Relaxed structures from a DFT study of interstitial H in amorphous In-Ga-Zn oxide (In:Ga:Zn = 10:1:1)

They can include metastable forms and reference structures, such as a clean host or a free molecule. Learned potentials proposed many of the starting structures, and made any amorphous part.

A periodic cell (Ga6HIn60O105Zn6, charge +1), relaxed in r2SCAN:
178
Lattice="13.3499 0 0 0 13.3499 0 0 0 13.3499" pbc="T T T"
O 3.601 3.508 0.143
O 7.322 3.642 0.134
O 11.007 8.433 0.068
In 10.379 12.815 0.309
O 11.646 11.048 0.381
O 9.39 5.853 0.471
Zn 0.574 0.511 0.622
In 7.562 1.504 0.628
O 0.377 4.069 0.705
O 6.214 9.751 0.714
In 3.998 1.469 0.936
In 2.234 5.012 0.989
O 0.758 9.146 0.977
In 12.187 2.687 1.078
O 3.963 12.593 1.065
O 1.38 12.2 1.213
In 12.752 7.47 1.382
O 5.653 5.426 1.469
Zn 13.316 10.935 1.5
O 4.181 7.927 1.71
In 10.374 9.537 1.741
O 8.641 10.479 1.661
In 5.653 11.612 1.719
O 7.167 13.109 1.819
O 5.413 2.391 2.241
Ga 9.615 6.156 2.236
O 1.206 6.684 2.212
In 2.34 8.6 2.235
O 10.204 13.07 2.336
O 13.193 1.307 2.366
In 6.902 4.133 2.389
In 7.253 8.972 2.476
O 7.965 2.292 2.644
O 10.971 3.385 2.565
O 11.451 6.209 2.613
O 9.116 7.898 2.6
O 2.83 1.516 2.717
O 3.176 4.93 2.909
O 11.973 8.931 2.934
In 2.778 12.51 2.988
In 4.765 6.433 3.094
In 8.575 11.992 3.123
O 2.896 10.352 3.312
O 12.823 11.757 3.29
O 8.613 5.1 3.395
In 6.387 0.968 3.533
O 6.667 10.721 3.462
In 11.826 0.227 3.566
O 4.881 12.733 3.562
In 4.029 3.13 3.692
O 0.661 3.894 3.749
O 6.472 7.454 3.664
In 9.537 2.747 3.903
In 12.108 4.569 3.904
In 1.207 1.903 4.023
O 5.605 4.606 4.151
In 1.661 5.808 4.15
O 3.006 7.674 4.173
Zn 11.593 7.415 4.257
O 9.816 10.758 4.399
In 11.852 10.475 4.517
O 10.366 1.027 4.848
O 7.622 13.022 4.764
In 8.059 6.758 4.853
Ga 3.296 9.368 4.857
O 2.073 13.272 4.867
O 13.012 6.198 4.999
O 5.35 1.95 5.083
In 5.84 11.725 5.194
O 13.018 1.127 5.286
O 2.768 2.617 5.384
O 10.892 3.748 5.424
O 8.152 2.749 5.539
O 10.1 6.77 5.505
O 7.908 8.649 5.755
O 12.03 8.741 5.754
O 4.738 9.971 5.837
In 6.294 3.643 5.892
Zn 3.843 0.987 6
O 2.142 5.447 6.126
O 2.147 10.032 6.151
In 8.91 0.556 6.276
In 8.917 10.427 6.253
O 12.708 11.287 6.318
In 0.694 12.894 6.375
O 7.429 5.422 6.452
O 4.54 12.664 6.556
In 11.837 2.133 6.721
In 9.272 4.084 6.738
Ga 10.767 7.814 6.85
In 0.368 9.377 6.822
In 0.252 5.738 7.002
In 6.269 8.915 6.966
O 6.975 10.949 6.983
In 2.914 3.788 7.115
O 9.839 12.102 7.137
O 4.728 7.534 7.152
In 3.535 11.074 7.439
O 13.111 3.7 7.492
O 4.987 4.218 7.474
O 9.924 2.123 7.585
O 10.063 9.283 7.716
O 7.514 0.481 7.752
O 1.048 7.614 7.761
O 12.621 0.295 7.915
O 3.762 1.875 7.97
In 5.905 6.036 8.02
O 11.866 6.844 7.997
O 1.848 12.298 8.146
In 11.486 11.49 8.203
O 9.443 5.011 8.508
In 3.024 7.738 8.528
O 7.266 8.147 8.732
O 13.031 9.969 8.697
In 6.718 12.212 8.719
O 7.23 3.078 8.822
O 2.143 4.755 8.802
O 2.936 9.785 9.112
In 3.174 0.227 9.249
O 4.691 11.885 9.175
In 8.584 1.481 9.288
In 5.21 2.861 9.254
In 0.485 3.655 9.492
Ga 13.231 0.778 9.608
In 9.062 9.228 9.581
In 10.827 5.918 9.651
O 4.415 6.733 9.694
In 13.112 7.885 9.681
O 1.568 1.538 9.844
Ga 8.228 4.41 9.798
O 6.789 5.502 9.828
In 1.152 10.904 9.94
O 7.87 10.927 9.966
O 10.198 0.382 10.166
O 12.361 2.292 10.163
O 12.705 5.415 10.233
O 10.723 10.822 10.185
O 7.189 0.251 10.41
O 1.692 7.338 10.364
O 10.948 7.947 10.493
O 13.049 12.492 10.5
O 4.414 1.224 10.621
In 6.452 7.436 10.588
H 12.107 12.26 10.598
In 2.949 5.578 10.736
Zn 9.216 12.202 10.697
O 9.065 3.026 10.809
O 4.389 3.932 10.928
In 4.181 10.589 10.889
O 9.325 5.609 11.127
O 2.557 11.994 11.066
O 5.672 9.217 11.327
O 0.171 9.468 11.267
O 1.462 4.061 11.375
Ga 5.76 0.234 11.54
In 10.864 1.818 11.541
O 8.301 8.588 11.511
In 2.823 2.479 11.639
In 11.575 9.901 11.918
O 5.569 11.833 12.061
In 7.261 10.471 12.2
In 13.038 4.891 12.266
In 9.664 7.287 12.327
O 5.872 6.596 12.384
In 1.545 8.149 12.377
O 3.183 9.443 12.488
O 9.036 11.626 12.518
O 11.285 3.656 12.691
In 9.194 4.095 12.698
O 2.852 6.36 12.798
O 13.212 6.862 12.807
In 5.383 4.627 12.902
O 2.266 1.011 13.01
O 5.739 1.3 13.016
Zn 2.624 12.284 12.994
In 4.801 8.224 13.14
O 12.113 0.867 13.169
O 9.443 1.365 13.154

A periodic cell (Ga6HIn60O105Zn6, charge +1), relaxed in HSE06:
178
Lattice="13.3499 0 0 0 13.3499 0 0 0 13.3499" pbc="T T T"
O 3.606 3.495 0.142
O 7.317 3.633 0.119
O 10.987 8.407 0.079
O 11.628 11.035 0.344
In 10.363 12.818 0.289
O 9.392 5.829 0.455
Zn 0.597 0.518 0.622
In 7.574 1.501 0.644
O 0.37 4.066 0.709
O 6.221 9.776 0.735
In 4.013 1.459 0.943
In 12.168 2.682 1.047
In 2.231 4.99 0.992
O 0.763 9.137 1.005
O 3.974 12.576 1.096
O 1.375 12.193 1.232
In 12.763 7.476 1.406
O 5.669 5.419 1.467
Zn 13.298 10.934 1.519
O 4.168 7.909 1.694
In 10.377 9.536 1.728
O 8.663 10.496 1.728
In 5.673 11.632 1.764
O 7.176 13.125 1.863
Ga 9.6 6.17 2.216
O 1.208 6.684 2.227
In 2.345 8.589 2.249
O 13.19 1.321 2.304
O 5.413 2.381 2.255
O 10.219 13.046 2.304
In 6.904 4.132 2.391
In 7.269 8.996 2.493
O 10.982 3.363 2.565
O 11.438 6.221 2.6
O 9.11 7.91 2.555
O 2.837 1.522 2.715
O 7.958 2.31 2.65
O 3.182 4.925 2.897
O 11.952 8.959 2.95
In 2.788 12.497 2.999
In 4.781 6.435 3.075
In 8.599 12.019 3.156
O 2.902 10.338 3.321
O 12.784 11.757 3.314
O 8.599 5.131 3.381
In 11.821 0.252 3.517
O 6.663 10.726 3.482
In 6.396 0.972 3.556
O 4.886 12.74 3.586
In 4.031 3.127 3.687
O 6.485 7.464 3.654
O 0.655 3.901 3.762
In 9.536 2.746 3.899
In 12.109 4.582 3.861
In 1.206 1.907 3.986
O 5.599 4.612 4.135
In 1.674 5.796 4.14
O 3.035 7.665 4.168
Zn 11.582 7.443 4.251
O 9.814 10.802 4.471
In 11.839 10.513 4.575
O 10.298 0.99 4.771
O 7.624 13.02 4.792
O 2.034 13.268 4.84
In 8.053 6.767 4.865
Ga 3.318 9.356 4.859
O 13.011 6.218 4.958
O 12.957 1.163 5.144
O 5.363 1.975 5.081
In 5.846 11.729 5.207
O 2.771 2.616 5.376
O 10.892 3.773 5.396
O 8.155 2.788 5.533
O 10.094 6.838 5.495
O 7.905 8.648 5.797
O 12.043 8.772 5.782
In 6.303 3.672 5.865
O 4.745 9.975 5.852
Zn 3.874 1.01 6.019
O 2.127 5.428 6.114
O 2.165 10.004 6.154
In 8.993 0.509 6.297
In 8.897 10.433 6.287
In 0.668 12.944 6.343
O 12.718 11.302 6.418
O 7.423 5.438 6.453
O 4.532 12.659 6.548
In 11.911 2.249 6.665
In 9.283 4.042 6.748
In 0.399 9.364 6.826
In 0.237 5.787 6.947
Ga 10.776 7.83 6.86
In 6.264 8.922 6.987
O 6.97 10.951 7.006
In 2.924 3.789 7.102
O 4.742 7.539 7.184
O 9.906 12.047 7.202
In 3.521 11.084 7.43
O 9.976 2.102 7.547
O 13.047 3.851 7.526
O 4.997 4.201 7.459
O 12.996 0.784 7.734
O 1.074 7.591 7.748
O 7.599 0.436 7.762
O 10.059 9.283 7.767
O 3.767 1.866 7.977
In 5.891 6.016 8.008
O 11.857 6.856 8.003
O 1.848 12.277 8.156
In 11.409 11.181 8.301
O 9.451 4.978 8.502
In 3.026 7.731 8.542
O 13.038 9.828 8.718
In 6.704 12.223 8.732
O 2.196 4.679 8.828
O 7.243 8.185 8.767
O 7.213 3.056 8.871
O 2.94 9.774 9.102
In 3.181 0.219 9.248
O 4.675 11.883 9.169
In 8.595 1.475 9.294
In 5.191 2.854 9.264
Ga 13.309 0.855 9.515
In 0.465 3.719 9.491
In 10.818 5.902 9.645
In 8.983 9.218 9.624
O 4.4 6.71 9.692
In 13.117 7.819 9.7
Ga 8.225 4.404 9.796
O 6.811 5.531 9.792
O 1.635 1.504 9.946
In 1.156 10.869 9.9
O 7.833 10.937 9.987
O 12.848 12.422 9.95
O 10.181 0.375 10.211
O 12.411 2.296 10.186
O 12.695 5.439 10.257
O 10.625 10.686 10.27
O 7.169 0.259 10.392
O 1.692 7.315 10.365
O 10.973 7.88 10.533
O 4.42 1.22 10.622
In 6.403 7.425 10.588
H 12.1 12.407 10.561
In 2.955 5.555 10.748
Zn 9.181 12.199 10.729
O 9.091 3.02 10.793
O 4.395 3.921 10.942
In 4.16 10.583 10.886
O 9.318 5.586 11.119
O 2.5 11.941 11.087
O 5.661 9.219 11.334
O 0.189 9.47 11.272
O 1.448 4.058 11.377
Ga 5.758 0.235 11.54
In 10.882 1.826 11.53
O 8.283 8.571 11.543
In 2.81 2.469 11.639
In 11.599 9.816 11.934
O 5.532 11.831 12.027
In 7.224 10.485 12.202
In 13.05 4.907 12.283
In 9.655 7.261 12.32
O 5.808 6.592 12.373
In 1.552 8.127 12.381
O 3.186 9.403 12.476
O 8.915 11.722 12.566
O 11.295 3.66 12.678
In 9.193 4.069 12.69
O 2.801 6.319 12.796
O 13.211 6.872 12.832
In 5.377 4.619 12.914
O 2.299 0.999 13.022
O 5.76 1.254 13.044
Zn 2.631 12.268 13.02
O 12.111 0.84 13.121
O 9.458 1.411 13.179
In 4.82 8.252 13.155
